compound; space group; functional; lowest ω_opt(Γ) (< 0 if imaginary) [cm⁻¹]
ZrNiCu; I4mm; MACE-MPA-0 (machine-learned potential); 137.9
Li2Al; C2/m; DFT (PBEsol); 141.5